Computed values

DFT-r2SCAN predicts that the (110) surface of Zr2Ti2N3 in C2/m (9.0 Å film) has a density of states N(E) averaged over approximately E$_F$ ± 0.2 eV of 0.516 states/eV per atom.